Calculated properties

AM05 predicts that iron carbodiimide (#187) has a density of states within about 0.4 eV of the Fermi energy of 0.490 states/eV per atom and a maximum local spin moment of 3.276 Bohr magnetons. PBEsol gives ordered Cd0.25Mg0.75Se (#25) a strong-absorption onset (α = 10 μm⁻¹) of 3.123 eV, a reflectance R at λ = 589 nm of 21.45 %, a refractive index at 589 nm of 2.709, an absorption index k at 589 nm of 0.199, a refractive index at 193 nm of 2.267 and an absorption index k at 193 nm of 1.657. PBEsol predicts that Zn3Ga2Se6 (#146) (+2% (10-10) biaxial strain) has a hole eff. mass (directional harmonic avg.) of 0.328 m0, an elastic strain energy of 5.025 meV/atom and an average in-plane stress (tensile positive) of 1.812 GPa. r2SCAN gives hafnium silicate (#216) (+1.2% [110] uniaxial strain) a ρ of 3.256 g/cm3, a ⟨d_NN⟩ of 1.671 angstrom, a distance from hafnium to the closest atom in its first coordination shell of 1.929 angstrom, a distance from Hf to its farthest first-shell neighbor of 1.936 angstrom and an average strain perpendicular to the loading direction of -0.487 %. As measured, unstrained HfSiO4 (hafnon, zircon type, I41/amd) has a density of 7 g/cm³. HISS gives Ti4AlN3 MAX phase (shear strain of +5.4% between the [1-100] and [11-20] directions) an elastic strain energy of 17.02 meV/atom and a shear stress τ of 8.881 GPa. revPBE0 gives ordered In0.5Ga0.5As (#156) a calculated VBM–CBM gap of 1.03 eV. As measured, In0.5Ga0.5As (alloy, F-43m) has a band gap of 0.81 eV. HSE06 gives BeSrCaFeO6 (#216) a density of states within about 0.2 eV of the Fermi energy of 0.242 states/eV per atom, an electron spin polarization in an energy window around E_F of -100 % and a maximum local spin moment of 2.543 Bohr magnetons. PET-MAD-S 1.6+D3(BJ) (machine-learned potential) predicts that PbHg3SSe3 (#156) (-1.5% (0001) biaxial strain) has a mean atomic volume of 30.0 A^3/atom. PET-OMat-S (machine-learned potential) gives V3Pd (#221) an elastic constant C11 of 155.2 GPa, an elastic constant C12 of 180.0 GPa and an elastic constant C44 of 47.10 GPa. MACE-MPA-0+D3(BJ) (machine-learned potential) predicts that SrAg2SiS3Se (#1) has a lowest Γ-point phonon frequency excluding acoustic modes (imaginary reported as negative) of 36.33 cm^-1. r2SCAN predicts that TiCr2NbO8 (#21) (pressurized to 4.5 GPa) has a magnetization M of 0.42 Bohr magnetons per atom. GFN1-xTB (tight binding) predicts that ordered In0.25Ga0.5Al0.25P (#111) has a mean atomic volume of 22.8 A^3/atom.